DFT results

AlB₅P₆ (Amm2)
functional: PBE+D3(BJ)
maximum first-shell bond length around boron: 1.940 Å

FeCoB (Pbcm), +1.5% uniaxial deformation along [001]
functional: DFT-PBE
maximum first-shell bond length around boron: 2.178 Å
strain averaged over the two transverse directions: -0.438 %

AlB₃N₄ (Pmm2), at 4.5 GPa
functional: PBE+D3(BJ)
maximum first-shell bond length around boron: 1.582 Å
change in cell volume: -9.025 %